Relaxed structures from a DFT study of these cases:
- N on O's site with added F near the interface of amorphous SiO2 on amorphous InGaZnO4
- N on O's site near the interface of amorphous SiO2 on amorphous InGaZnO4

They can include metastable forms and reference structures, such as a clean host or a free molecule. Learned potentials proposed many of the starting structures, and made any amorphous part.

A periodic cell (FGa20In20NO149Si35Zn20, charge +6), relaxed in r2SCAN:
246
Lattice="11 0 0 0 11 0 0 0 26.3236" pbc="T T T"
Si 9.274 10.026 0.078
Zn 8.655 2.012 0.245
O 6.637 1.832 0.328
Zn 0.571 5.72 0.326
O 7.616 9.996 0.258
O 4.432 10.282 0.364
O 9.822 0.513 0.477
Ga 6.123 0.088 0.587
O 1.87 2.392 0.594
O 4.579 3.637 0.631
O 1.611 7.409 0.579
O 1.757 10.307 0.719
In 5.368 5.749 0.913
O 6.756 7.331 1.033
O 9.7 5.891 1.065
O 10.023 9.006 1.105
In 0.664 0.922 1.487
O 9.029 3.26 1.712
Zn 2.861 3.618 1.841
In 8.727 7.481 1.824
Ga 0.862 8.725 1.818
O 1.08 4.751 2.073
Zn 4.352 9.606 2.397
O 5.928 10.987 2.405
Ga 10.533 3.801 2.599
O 4.226 5.488 2.637
O 2.54 8.662 2.824
Zn 7.883 2.639 3.022
O 0.317 2.194 3.111
O 0.5 10.417 3.099
O 10.842 7.643 3.177
O 8.085 8.675 3.408
O 3.391 2.687 3.467
Zn 3.504 7.089 3.505
Zn 7.469 10.476 3.486
Zn 0.67 5.965 3.598
O 6.255 3.019 3.844
Ga 5.371 4.644 3.825
O 6.943 5.646 3.772
In 5.04 1.356 3.923
O 3.728 10.75 3.921
O 8.503 1.072 3.953
O 5 8.243 4.077
Ga 2.042 10.103 4.082
O 10.078 4.683 4.256
Zn 6.727 7.526 4.362
In 10.538 0.835 4.536
O 2.24 6.245 4.805
In 9.666 8.386 4.812
Ga 2.516 2.351 5.042
O 6.362 10.979 5.107
Zn 4.885 9.739 5.274
O 1.567 0.778 5.357
In 8.187 5.175 5.401
O 4.645 4.75 5.502
O 1.86 9.195 5.683
O 9.634 10.253 5.741
O 8.132 7.236 5.78
O 1.68 3.751 5.939
O 4.147 1.932 5.984
Zn 10.741 3.829 5.976
Ga 1.611 7.464 6.052
In 7.941 0.912 6.178
O 9.903 2.06 6.157
O 10.839 7.266 6.195
Ga 2.997 5.077 6.276
Ga 5.269 3.378 6.716
O 6.962 4.165 6.866
O 4.101 10.16 7.002
O 9.444 4.892 7.171
In 1.919 10.695 7.202
O 6.192 1.709 7.394
O 2.75 6.723 7.351
Ga 9.873 6.662 7.641
Ga 4.595 0.804 7.702
O 3.724 4.007 7.743
Zn 9.846 9.972 7.673
Zn 3.838 8.416 7.797
O 5.813 7.999 7.91
O 7.788 10.561 7.974
Zn 10.498 1.802 8.11
O 0.249 0.044 8.327
O 5.151 5.944 8.329
N 6.067 6.694 8.263
O 8.638 2.087 8.437
Ga 7.971 3.843 8.425
O 9.261 8.249 8.38
O 2.877 1.241 8.508
O 7.242 6.469 8.501
Ga 7.522 8.826 8.554
Ga 2.512 3.068 8.689
O 2.157 8.986 8.654
O 0.224 6.115 8.834
O 0.679 3.237 8.856
Ga 7.109 1.097 9.098
O 5.257 0.483 9.492
In 1.899 7.057 9.466
O 6.724 3.06 9.732
Ga 10.719 4.565 9.735
O 8.883 4.796 9.85
Zn 1.185 9.778 10.21
O 7.03 8.803 10.309
O 3.323 3.246 10.449
F 3.612 6.393 10.508
Zn 5.228 3.829 10.714
O 7.605 0.398 10.86
In 3.116 1.152 10.928
O 6.191 5.626 10.945
O 10.505 10.401 10.884
In 5.524 10.103 11.014
O 3.205 10.13 11.144
O 1.371 8.052 11.232
Ga 8.003 5.66 11.328
O 9.8 2.475 11.367
O 0.472 4.948 11.381
In 8.714 9.486 11.442
In 7.771 2.415 11.526
Zn 1.969 3.78 11.783
O 8.943 7.179 11.836
Ga 10.677 0.961 11.892
O 1.332 1.778 11.883
Ga 4.984 6.559 11.902
O 5.779 2.494 12.243
O 4.933 8.347 12.249
In 0.291 6.829 12.532
O 8.021 4.279 12.632
Zn 10.148 3.897 12.7
In 2.788 8.916 12.942
O 3.546 1.45 13.038
O 5.621 10.905 13.011
O 4.465 5.382 13.144
O 9.945 0.048 13.394
Si 5.124 1.441 13.354
O 7.68 9.479 13.383
O 2.272 6.844 13.482
O 10.454 8.44 13.624
O 2.25 4.151 13.651
O 10.254 5.531 13.774
Zn 8.613 7.7 13.795
Ga 5.856 9.006 13.835
O 1.417 10.251 13.796
Si 3.091 5.509 14.033
O 10.862 2.628 14.081
In 1.909 2.051 14.197
Si 10.886 9.911 14.163
Zn 8.013 0.129 14.299
O 8.28 2.026 14.304
O 6.625 7.363 14.349
In 6.77 3.612 14.377
O 4.171 9.103 14.666
O 5.551 2.007 14.768
Si 9.643 2.485 15.135
Si 9.873 5.439 15.344
O 9.21 3.979 15.631
O 3.457 5.642 15.587
O 8.694 6.572 15.556
O 6.482 5.051 15.685
Si 7.018 6.533 15.716
O 10.382 9.97 15.708
O 2.102 2.035 16.155
O 0.2 5.702 16.164
Si 4.16 9.656 16.23
O 5.578 10.476 16.246
O 9.997 1.477 16.317
O 2.878 10.56 16.5
O 8.014 10.85 16.478
Si 9.647 10.951 16.764
O 4.448 3.652 17.006
O 6.614 7.346 17.023
Si 3.65 5.048 17.094
Si 6.593 0.158 17.325
Si 2.543 0.973 17.268
O 4.265 8.474 17.295
O 6.364 1.75 17.48
O 2.165 4.891 17.725
Si 0.674 5.505 17.704
Si 5.013 2.525 18.014
O 4.534 6.027 18.038
Si 5.301 7.436 17.991
O 3.872 1.383 18.108
O 1.371 0.747 18.333
O 0.62 6.991 18.33
O 10.019 10.639 18.272
O 10.611 4.52 18.41
O 6.554 10.446 18.766
Si 10.988 0.652 19.134
O 10.148 2.023 19.162
O 5.361 3.219 19.428
O 5.86 7.993 19.404
Si 10.37 3.53 19.669
O 2.629 8.012 19.703
Si 1.133 7.395 19.799
Si 5.914 9.534 19.96
O 4.371 9.899 20.287
O 3.147 4.264 20.443
O 9.061 4.002 20.506
O 0.18 8.495 20.495
O 0.268 0.115 20.61
O 0.692 3.499 20.592
Si 4.705 3.965 20.694
O 1.167 6.059 20.698
Si 3.353 8.81 20.915
O 5.399 5.409 21.009
Si 1.724 4.608 21.103
O 6.688 9.689 21.364
Si 0.648 9.765 21.395
O 2.223 9.615 21.743
O 4.08 7.689 21.854
O 4.843 3.021 22
Si 8.749 3.951 22.083
Si 5.014 6.423 22.208
O 7.439 3.089 22.45
O 1.839 4.628 22.719
O 8.546 5.446 22.693
O 6.035 0.855 22.802
O 10.092 3.398 22.807
O 6.389 7.021 22.813
O 8.85 8.096 22.789
O 10.871 9.804 22.795
Si 6.748 10.413 22.827
Si 6.031 2.451 22.921
O 8.34 10.669 23.081
Si 7.946 6.835 23.188
O 4.291 5.527 23.387
Si 9.419 9.507 23.359
Si 2.86 4.96 23.9
O 6.101 9.603 24.086
Si 10.483 3.357 24.36
O 5.679 2.865 24.468
O 0.627 2.235 24.628
O 2.917 3.577 24.778
O 7.891 6.803 24.84
O 2.297 6.183 24.85
O 9.614 9.436 24.968
O 2.843 0.797 25.099
O 9.023 3.069 25.078
O 10.819 4.793 25.089
O 2.782 8.983 25.071
Si 2.11 2.266 25.293
In 6.367 8.206 25.487
Si 2.772 7.48 25.713
In 8.718 5.09 25.765
Si 2.945 10.38 25.897
Si 5.835 3.165 26.027
O 4.352 7.232 26.136
O 6.791 4.481 26.291

A periodic cell (FGa20In20NO149Si35Zn20, charge +4), relaxed in r2SCAN:
246
Lattice="11 0 0 0 11 0 0 0 26.3236" pbc="T T T"
O 6.783 4.523 0.065
Si 9.278 10.042 0.114
O 7.611 10.042 0.223
Zn 8.69 2.058 0.268
O 6.653 1.889 0.397
Zn 0.516 5.81 0.42
O 4.486 10.357 0.364
O 9.828 0.54 0.483
O 1.846 2.442 0.612
O 4.543 3.691 0.635
O 1.605 7.466 0.576
Ga 6.152 0.14 0.678
O 1.782 10.354 0.726
In 5.347 5.807 0.958
O 9.646 6.033 1.097
O 6.734 7.401 1.092
O 9.981 9.05 1.191
In 0.68 0.939 1.519
O 9.107 3.336 1.707
Zn 2.867 3.65 1.859
Ga 0.908 8.768 1.874
In 8.655 7.553 1.991
O 1.104 4.802 2.108
O 6.031 10.992 2.487
Zn 4.546 9.581 2.6
Ga 10.601 3.804 2.66
O 4.276 5.565 2.71
O 2.627 8.717 2.824
Zn 7.905 2.666 2.963
O 0.343 2.191 3.146
O 0.569 10.431 3.103
O 10.931 7.637 3.179
O 3.325 2.646 3.431
O 6.208 3.131 3.556
Zn 3.605 7.191 3.602
O 8.124 8.708 3.645
Zn 0.784 5.988 3.696
Zn 7.548 10.544 3.708
In 5.046 1.452 3.929
Ga 5.493 4.79 3.872
O 7.018 5.836 3.917
O 8.557 1.202 3.999
O 3.835 10.771 4.05
O 5.105 8.331 4.129
Ga 2.135 10.155 4.09
O 10.186 4.699 4.298
In 10.561 0.844 4.601
O 2.349 6.322 4.877
Zn 6.791 7.645 4.862
In 9.876 8.384 4.853
Ga 2.513 2.367 5.046
O 6.411 0.281 5.186
O 1.586 0.797 5.377
In 8.325 5.101 5.367
Zn 5.106 9.855 5.473
O 4.76 4.8 5.558
O 1.8 9.22 5.635
O 9.785 10.224 5.733
O 1.745 3.823 5.915
O 8.473 7.109 5.947
O 4.136 2 5.957
Zn 10.835 3.895 6.104
O 10.002 2.135 6.191
O 10.981 7.17 6.222
Ga 1.719 7.532 6.187
In 7.878 1.41 6.265
Ga 3.08 5.112 6.278
O 7.181 3.654 6.484
Ga 5.264 3.361 6.737
O 6.12 8.463 6.732
O 3.996 10.134 7.145
In 1.84 10.645 7.212
O 9.478 4.878 7.266
O 2.925 6.762 7.39
Zn 4.346 8.177 7.478
O 5.992 1.759 7.574
Ga 9.752 6.779 7.559
Zn 9.649 10.116 7.671
Ga 4.476 0.771 7.838
O 3.749 4.067 7.782
O 7.723 10.713 7.901
Ga 7.249 8.875 8.123
Zn 10.492 1.875 8.17
O 0.15 0.088 8.344
N 5.886 5.783 8.288
O 8.591 2.128 8.374
Ga 8.005 3.933 8.389
O 7.155 5.794 8.362
O 9.057 8.328 8.393
O 2.752 1.266 8.499
O 1.844 8.957 8.543
Ga 2.516 3.107 8.693
O 5.374 6.84 8.672
O 0.687 3.354 8.797
O 0.184 6.317 8.858
Ga 7.04 1.136 9.111
In 2.007 7.115 9.435
O 5.091 0.606 9.655
O 6.749 3.091 9.731
Ga 10.757 4.724 9.657
O 8.941 4.709 9.924
O 6.8 8.832 9.938
Zn 0.753 9.635 9.928
O 3.309 3.19 10.449
F 3.511 6.223 10.638
Zn 5.2 3.754 10.693
O 7.518 0.373 10.824
In 3.119 1.037 10.858
O 10.304 10.285 10.876
O 6.167 5.529 10.992
In 8.56 9.194 11.019
In 5.55 10.098 11.039
O 1.372 8.077 11.218
O 3.397 10.05 11.214
Ga 7.985 5.591 11.288
O 9.782 2.359 11.359
O 0.493 4.911 11.357
In 7.763 2.41 11.503
O 8.895 7.133 11.743
O 1.314 1.637 11.832
Zn 1.963 3.713 11.756
Ga 10.634 0.836 11.859
Ga 4.962 6.487 11.911
O 5.785 2.497 12.258
O 5.005 8.265 12.269
In 0.356 6.783 12.51
Zn 10.166 3.847 12.617
O 8.043 4.253 12.629
In 2.784 8.892 12.884
O 3.558 1.352 12.997
O 7.658 9.359 13.029
O 4.536 5.352 13.241
O 5.777 10.968 13.151
O 9.978 0.011 13.422
Si 5.112 1.476 13.391
O 2.314 6.778 13.457
O 2.286 4.072 13.619
O 10.482 8.353 13.641
O 10.266 5.488 13.723
Zn 8.628 7.716 13.714
Zn 7.948 0.108 13.751
Ga 5.87 8.991 13.813
O 1.413 10.197 13.817
O 10.841 2.579 14.029
Si 3.107 5.436 14.04
In 1.873 1.921 14.113
O 8.214 1.952 14.192
Si 10.877 9.839 14.169
In 6.74 3.666 14.32
O 6.755 7.522 14.527
O 4.167 9.108 14.629
O 5.428 2.163 14.782
Si 9.581 2.392 15.03
Si 9.881 5.346 15.287
O 9.15 3.9 15.519
O 6.483 5.104 15.647
O 3.392 5.582 15.614
O 8.767 6.512 15.584
O 10.354 9.887 15.707
Si 7.112 6.542 15.796
O 2.132 1.933 16.069
O 0.213 5.518 16.134
O 9.927 1.415 16.242
Si 4.159 9.621 16.204
O 5.517 10.517 16.238
O 7.971 10.756 16.533
O 2.841 10.447 16.561
Si 9.584 10.891 16.715
O 4.449 3.639 17.05
Si 3.632 5.02 17.12
Si 2.534 0.914 17.233
O 6.726 7.236 17.18
O 4.359 8.407 17.221
Si 6.573 0.133 17.313
O 6.365 1.731 17.485
Si 0.652 5.426 17.689
O 2.156 4.846 17.779
Si 5.005 2.477 18.015
Si 5.336 7.39 18.016
O 3.861 1.336 18.071
O 4.513 6.01 18.059
O 10.025 10.617 18.223
O 1.354 0.791 18.31
O 0.57 6.935 18.27
O 10.586 4.473 18.434
O 6.472 10.433 18.765
Si 10.969 0.626 19.091
O 10.114 1.987 19.186
O 5.331 3.12 19.464
O 5.806 7.984 19.451
O 2.567 8.029 19.625
Si 10.34 3.49 19.695
Si 1.091 7.361 19.732
Si 5.861 9.539 19.972
O 4.314 9.885 20.309
O 9.037 3.973 20.537
O 3.118 4.162 20.474
O 0.12 8.427 20.464
O 0.253 0.053 20.557
O 0.653 3.473 20.633
O 1.185 6.023 20.625
Si 4.682 3.892 20.714
Si 3.292 8.771 20.876
O 5.358 5.352 20.976
Si 1.704 4.583 21.106
Si 0.588 9.705 21.36
O 6.655 9.747 21.359
O 2.156 9.538 21.728
O 3.999 7.616 21.783
O 4.847 2.996 22.051
Si 8.732 3.961 22.117
Si 4.983 6.395 22.155
O 7.445 3.068 22.492
O 1.816 4.685 22.72
O 8.496 5.458 22.694
O 6.362 7.036 22.679
O 8.818 8.082 22.848
O 10.816 9.78 22.76
O 6.024 0.856 22.906
O 10.091 3.466 22.854
Si 6.716 10.402 22.853
Si 6.034 2.454 22.989
O 8.306 10.647 23.139
Si 7.868 6.837 23.19
O 4.291 5.522 23.369
Si 9.395 9.491 23.404
Si 2.845 5.012 23.901
O 6.051 9.521 24.036
Si 10.468 3.438 24.413
O 5.702 2.912 24.526
O 0.606 2.304 24.659
O 2.89 3.634 24.785
O 2.307 6.267 24.815
O 7.74 6.784 24.832
O 9.65 9.439 25.006
O 2.844 0.86 25.122
O 8.998 3.147 25.11
O 2.82 9.047 25.095
O 10.801 4.868 25.154
Si 2.095 2.32 25.319
In 6.333 8.278 25.565
Si 2.772 7.537 25.719
In 8.689 5.166 25.838
Si 2.989 10.442 25.933
Si 5.834 3.211 26.093
O 4.346 7.262 26.149

A periodic cell (FGa20In20NO149Si35Zn20, charge +5, net moment 1 μB), relaxed in r2SCAN:
246
Lattice="11 0 0 0 11 0 0 0 26.3236" pbc="T T T"
Si 9.28 10.046 0.068
O 7.619 10.025 0.234
O 6.65 1.859 0.332
Zn 8.67 2.043 0.264
Zn 0.569 5.735 0.331
O 4.456 10.295 0.346
O 9.833 0.533 0.456
Ga 6.133 0.119 0.601
O 1.884 2.413 0.589
O 4.585 3.658 0.627
O 1.609 7.428 0.56
O 1.775 10.328 0.705
In 5.382 5.77 0.93
O 9.698 5.923 1.026
O 6.769 7.353 1.045
O 10.026 9.028 1.097
In 0.679 0.935 1.481
O 9.034 3.292 1.72
In 8.749 7.496 1.841
Ga 0.863 8.738 1.818
Zn 2.865 3.646 1.85
O 1.079 4.771 2.07
O 5.936 -0.001 2.409
Zn 4.376 9.599 2.407
Ga 10.544 3.811 2.611
O 4.221 5.494 2.637
O 2.538 8.67 2.812
Zn 7.887 2.674 3.034
O 0.323 2.201 3.103
O 0.505 10.428 3.079
O 10.827 7.645 3.159
O 8.095 8.698 3.405
O 3.384 2.69 3.459
Zn 3.495 7.098 3.509
Zn 7.479 10.497 3.5
Zn 0.667 5.976 3.621
O 6.246 3.031 3.832
Ga 5.373 4.66 3.831
O 6.947 5.656 3.766
In 5.036 1.365 3.934
O 3.732 10.752 3.913
O 8.507 1.1 3.952
O 5.007 8.259 4.035
Ga 2.043 10.114 4.074
O 10.089 4.697 4.259
Zn 6.731 7.542 4.349
In 10.54 0.846 4.533
O 2.24 6.263 4.806
In 9.673 8.389 4.82
Ga 2.514 2.366 5.039
O 6.364 10.989 5.107
O 1.567 0.788 5.342
Zn 4.893 9.735 5.269
In 8.187 5.197 5.416
O 4.65 4.761 5.507
O 1.818 9.208 5.667
O 9.635 10.265 5.725
O 8.118 7.259 5.768
O 1.684 3.767 5.934
O 4.142 1.942 5.973
Zn 10.744 3.844 5.992
Ga 1.619 7.477 6.072
In 7.938 0.947 6.182
O 9.924 2.067 6.164
O 10.843 7.253 6.196
Ga 3.002 5.089 6.285
Ga 5.271 3.383 6.721
O 6.963 4.18 6.877
O 4.094 10.159 6.984
O 9.453 4.905 7.182
In 1.909 10.705 7.188
O 2.769 6.729 7.349
O 6.189 1.724 7.376
Ga 4.596 0.801 7.694
O 3.732 4.01 7.75
Ga 9.904 6.667 7.671
Zn 9.812 9.982 7.651
Zn 3.851 8.444 7.843
O 5.821 7.972 7.877
O 7.783 10.562 7.958
Zn 10.497 1.801 8.125
O 0.235 0.022 8.344
N 6.055 6.678 8.29
O 8.628 2.078 8.424
Ga 7.973 3.842 8.434
O 5.117 5.965 8.442
O 9.254 8.252 8.383
O 2.868 1.234 8.492
O 7.23 6.431 8.502
Ga 7.505 8.826 8.53
O 2.127 8.989 8.642
Ga 2.517 3.065 8.693
O 0.679 3.237 8.855
O 0.245 6.141 8.873
Ga 7.099 1.091 9.096
O 5.274 0.466 9.456
In 1.972 7.038 9.492
O 6.727 3.049 9.739
Ga 10.733 4.576 9.737
O 8.892 4.791 9.852
Zn 0.98 9.72 10.062
O 7.004 8.78 10.282
O 3.321 3.204 10.453
Zn 5.213 3.811 10.691
F 3.566 6.25 10.665
O 7.572 0.381 10.87
In 3.073 1.091 10.908
O 10.427 10.39 10.897
O 6.187 5.598 10.969
In 5.557 10.123 11.042
O 1.37 8.088 11.226
O 3.363 10.099 11.172
Ga 8.003 5.65 11.32
O 9.78 2.454 11.369
O 0.466 4.925 11.401
In 8.68 9.411 11.426
In 7.754 2.399 11.541
Zn 1.979 3.767 11.776
O 8.942 7.165 11.841
Ga 10.646 0.942 11.908
O 1.313 1.745 11.891
Ga 5 6.515 11.967
O 5.771 2.51 12.277
O 4.979 8.306 12.284
In 0.325 6.819 12.531
O 8.021 4.279 12.633
Zn 10.137 3.894 12.692
In 2.802 8.918 12.905
O 3.54 1.382 13.024
O 5.711 10.933 13.089
O 4.551 5.343 13.257
O 9.945 0.042 13.426
Si 5.106 1.443 13.382
O 2.323 6.805 13.449
O 7.695 9.429 13.38
O 2.286 4.115 13.646
O 10.478 8.419 13.639
O 10.26 5.534 13.776
Zn 8.639 7.673 13.816
O 1.422 10.247 13.796
Ga 5.87 8.972 13.854
O 10.836 2.615 14.066
Si 3.116 5.473 14.053
Zn 7.961 0.137 14.214
In 1.885 1.999 14.161
Si 10.892 9.897 14.172
O 8.228 2.035 14.29
In 6.674 3.663 14.307
O 6.647 7.348 14.41
O 4.17 9.095 14.663
O 5.461 2.075 14.79
Si 9.604 2.475 15.111
Si 9.89 5.419 15.345
O 9.225 3.968 15.637
O 3.415 5.632 15.621
O 8.726 6.561 15.593
O 6.527 5.023 15.729
O 10.4 9.948 15.724
Si 7.053 6.508 15.761
O 2.107 2.002 16.121
O 0.226 5.675 16.16
Si 4.155 9.64 16.224
O 5.557 10.484 16.243
O 9.966 1.464 16.293
O 2.861 10.52 16.522
O 8 10.824 16.463
Si 9.629 10.939 16.742
O 4.436 3.65 17.027
Si 3.635 5.041 17.12
O 6.649 7.306 17.081
Si 6.591 0.147 17.31
Si 2.534 0.955 17.25
O 4.294 8.454 17.282
O 6.362 1.738 17.479
Si 0.669 5.5 17.707
O 2.157 4.88 17.771
Si 5.008 2.505 18.007
Si 5.311 7.419 18.004
O 3.863 1.366 18.092
O 4.524 6.021 18.06
O 1.355 0.762 18.318
O 0.61 6.993 18.317
O 9.997 10.651 18.261
O 10.591 4.534 18.419
O 6.551 10.432 18.752
Si 10.972 0.659 19.115
O 10.135 2.032 19.166
O 5.358 3.179 19.434
O 5.845 7.989 19.424
Si 10.355 3.538 19.672
O 2.62 8.04 19.673
Si 1.134 7.402 19.78
Si 5.912 9.537 19.954
O 4.371 9.91 20.287
O 3.138 4.221 20.437
O 9.05 4.012 20.517
O 0.174 8.489 20.49
O 0.258 0.112 20.589
O 0.675 3.512 20.599
Si 4.699 3.939 20.687
O 1.198 6.065 20.677
Si 3.348 8.818 20.897
O 5.379 5.393 20.977
Si 1.727 4.608 21.095
O 6.695 9.71 21.349
Si 0.641 9.767 21.38
O 2.217 9.62 21.728
O 4.061 7.679 21.824
O 4.845 3.016 22.007
Si 8.749 3.955 22.095
Si 5.012 6.422 22.17
O 7.441 3.09 22.458
O 1.849 4.646 22.709
O 8.551 5.446 22.72
O 6.401 7.028 22.721
O 6.037 0.856 22.818
O 10.095 3.398 22.81
O 8.859 8.096 22.782
O 10.869 9.812 22.782
Si 6.749 10.412 22.821
Si 6.033 2.453 22.931
O 8.34 10.669 23.078
Si 7.932 6.847 23.171
O 4.307 5.535 23.368
Si 9.421 9.509 23.355
Si 2.874 4.98 23.889
O 6.099 9.573 24.052
Si 10.494 3.374 24.364
O 5.683 2.875 24.473
O 0.642 2.255 24.625
O 2.928 3.598 24.768
O 2.317 6.21 24.829
O 7.841 6.822 24.818
O 9.62 9.441 24.961
O 2.862 0.82 25.091
O 9.036 3.089 25.085
O 10.832 4.817 25.073
O 2.8 9.002 25.063
Si 2.126 2.287 25.292
In 6.362 8.245 25.519
In 8.716 5.123 25.736
Si 2.781 7.5 25.708
Si 2.964 10.4 25.891
Si 5.843 3.188 26.032
O 4.357 7.249 26.146
O 6.797 4.506 26.283

A periodic cell (FGa20In20NO149Si35Zn20, charge +5, net moment 1 μB), relaxed in r2SCAN:
246
Lattice="11 0 0 0 11 0 0 0 26.3236" pbc="T T T"
Si 9.34 10.071 0.09
Zn 8.744 2.076 0.329
O 7.675 10.054 0.256
O 4.57 10.273 0.327
O 6.72 1.888 0.381
Zn 0.594 5.741 0.37
O 9.9 0.553 0.495
Ga 6.194 0.152 0.647
O 1.957 2.421 0.629
O 4.656 3.671 0.646
O 1.657 7.423 0.563
O 1.869 10.333 0.74
In 5.454 5.776 0.95
O 9.712 5.947 0.989
O 6.8 7.388 1.098
O 10.084 9.043 1.108
In 0.758 0.931 1.52
O 9.068 3.309 1.796
Ga 0.935 8.736 1.836
Zn 2.933 3.669 1.869
In 8.798 7.515 1.854
O 1.111 4.776 2.105
O 5.993 0.015 2.448
Zn 4.502 9.573 2.539
Ga 10.594 3.805 2.668
O 4.29 5.487 2.659
O 2.602 8.653 2.84
O 0.376 2.198 3.143
Zn 7.896 2.675 3.071
O 10.874 7.627 3.143
O 0.569 10.428 3.1
O 3.434 2.707 3.477
O 8.162 8.686 3.456
Zn 7.518 10.472 3.531
Zn 3.582 7.098 3.553
Zn 0.735 5.983 3.665
O 7.001 5.631 3.832
O 6.275 3.011 3.915
Ga 5.415 4.652 3.879
O 8.555 1.091 3.967
In 5.054 1.339 4.005
O 3.784 10.739 3.96
O 5.099 8.262 4.063
Ga 2.115 10.098 4.095
O 10.155 4.676 4.319
Zn 6.809 7.519 4.443
In 10.582 0.851 4.574
O 2.294 6.309 4.823
In 9.79 8.402 4.823
Ga 2.528 2.412 5.035
O 6.391 10.99 5.137
O 1.574 0.862 5.371
In 8.271 5.174 5.449
O 4.673 4.827 5.543
Zn 5.102 9.565 5.536
O 1.655 9.247 5.655
O 9.692 10.263 5.747
O 8.255 7.228 5.8
O 4.174 2.089 5.998
O 1.721 3.787 5.972
In 7.97 0.937 6.144
Zn 10.791 3.832 6.087
Ga 1.698 7.522 6.125
O 10.905 7.286 6.234
O 9.887 2.057 6.267
Ga 3.013 5.119 6.322
Ga 5.305 3.498 6.775
O 3.875 10.415 6.818
O 7.011 4.23 6.925
O 9.531 4.914 7.216
O 5.778 8.586 7.222
In 1.827 10.739 7.189
O 6.208 1.777 7.422
O 2.661 6.619 7.392
Ga 4.517 0.952 7.583
Ga 9.861 6.721 7.632
Zn 9.783 9.933 7.693
O 3.817 4.119 7.853
O 7.888 10.601 7.888
Ga 7.266 8.808 8.215
Zn 10.44 1.831 8.251
Zn 4.242 9.181 8.303
O 0.185 0.023 8.407
O 9.04 8.217 8.36
O 2.852 1.328 8.536
Ga 7.849 3.824 8.532
O 6.141 6.433 8.498
O 8.587 2.12 8.693
O 2.236 9.104 8.671
Ga 2.561 3.161 8.765
O 0.688 3.338 8.851
Ga 7.069 0.92 8.989
O 0.14 6.362 8.974
O 5.264 0.064 9.151
N 5.164 6.422 9.163
In 2.051 7.098 9.38
O 4.468 7.407 9.463
Ga 10.702 4.713 9.654
O 6.527 3.227 9.795
O 8.825 4.866 9.814
Zn 0.923 9.679 10.032
O 6.9 8.753 10.071
O 3.326 3.114 10.537
F 2.825 5.574 10.522
O 7.409 0.337 10.802
In 2.941 1.083 10.944
O 10.328 10.261 10.9
Zn 5.12 3.978 10.952
In 5.532 10.092 11.013
O 6.212 5.731 11.242
O 1.413 8.088 11.2
In 8.571 9.249 11.185
O 3.393 10.125 11.171
O 9.682 2.311 11.434
In 7.675 2.398 11.38
O 0.282 4.875 11.406
Ga 8.048 5.612 11.36
Zn 2.029 4.035 11.675
O 8.94 7.179 11.84
Ga 10.559 0.81 11.921
O 1.206 1.605 11.935
O 4.973 8.346 12.332
O 5.8 2.534 12.362
In 0.318 6.794 12.474
O 8.051 4.215 12.628
Ga 5.463 6.599 12.649
Zn 10.121 3.808 12.681
In 2.804 8.86 12.857
O 3.522 1.414 13.012
O 5.684 10.949 13.068
O 4.408 5.245 13.158
Si 5.074 1.446 13.405
O 7.669 9.385 13.393
O 2.268 6.801 13.463
O 9.995 10.973 13.501
O 2.158 4.127 13.599
O 10.557 8.354 13.719
O 10.245 5.52 13.762
Zn 8.714 7.74 13.799
O 1.478 10.181 13.815
Ga 5.823 9.167 13.868
Si 3.025 5.445 14.026
In 1.833 2.01 14.098
O 10.808 2.629 14.123
Zn 8.092 0.065 14.222
O 6.459 7.222 14.195
Si 10.964 9.839 14.23
In 6.766 3.495 14.349
O 8.249 1.953 14.399
O 4.15 9.083 14.69
O 5.424 2.01 14.838
Si 9.611 2.468 15.184
Si 9.824 5.424 15.306
O 8.597 6.557 15.449
O 9.155 3.974 15.643
O 6.423 4.976 15.614
O 3.393 5.598 15.58
Si 6.932 6.456 15.612
O 10.466 9.94 15.782
O 2.131 2.044 16.059
O 0.091 5.724 16.206
Si 4.128 9.664 16.234
O 5.583 10.439 16.22
O 9.995 1.47 16.371
O 2.848 10.567 16.499
O 8.042 10.794 16.471
Si 9.669 10.929 16.787
O 6.506 7.351 16.855
O 4.43 3.653 17.044
Si 3.602 5.028 17.093
Si 2.519 1.009 17.212
Si 6.615 0.133 17.285
O 4.216 8.506 17.328
O 6.362 1.721 17.442
O 2.114 4.882 17.72
Si 0.619 5.495 17.722
Si 5.268 7.438 17.935
Si 5.013 2.49 17.996
O 4.494 6.036 18.003
O 3.852 1.37 18.074
O 1.321 0.852 18.266
O 10.014 10.647 18.312
O 0.59 6.975 18.362
O 10.585 4.497 18.454
O 6.573 10.433 18.731
Si 10.993 0.673 19.144
O 10.111 2.017 19.271
O 5.916 7.968 19.321
O 5.393 3.13 19.429
Si 10.367 3.533 19.736
O 2.643 8.002 19.683
Si 1.155 7.374 19.813
Si 5.957 9.502 19.916
O 4.414 9.853 20.258
O 3.172 4.166 20.419
O 0.215 8.467 20.535
O 0.374 0.094 20.582
O 0.71 3.49 20.628
O 9.096 4.065 20.602
Si 4.735 3.893 20.683
O 1.24 6.032 20.698
O 5.405 5.352 20.947
Si 3.395 8.775 20.896
Si 1.779 4.576 21.108
O 6.743 9.675 21.308
Si 0.71 9.753 21.399
O 2.283 9.581 21.746
O 4.127 7.638 21.805
O 4.899 2.989 22.015
Si 5.082 6.384 22.149
Si 8.805 3.948 22.181
O 7.49 3.078 22.503
O 6.497 6.988 22.619
O 1.94 4.62 22.717
O 6.092 0.824 22.796
O 8.952 8.069 22.814
O 10.93 9.827 22.796
Si 6.799 10.374 22.787
Si 6.08 2.419 22.947
O 10.158 3.365 22.856
O 8.618 5.408 22.906
O 8.39 10.641 23.034
Si 7.976 6.858 23.208
O 4.396 5.515 23.372
Si 9.481 9.507 23.364
Si 2.954 4.979 23.901
O 6.164 9.507 23.998
Si 10.572 3.367 24.41
O 5.726 2.817 24.496
O 0.72 2.251 24.669
O 2.997 3.61 24.802
O 2.394 6.229 24.807
O 7.815 6.882 24.846
O 9.668 9.488 24.971
O 2.949 0.83 25.134
O 9.113 3.097 25.136
O 10.911 4.823 25.088
O 2.867 9.01 25.087
Si 2.205 2.293 25.333
In 6.361 8.307 25.584
In 8.762 5.163 25.67
Si 2.836 7.501 25.718
Si 3.056 10.401 25.922
Si 5.906 3.194 26.041
O 6.851 4.525 26.249
O 4.407 7.245 26.17
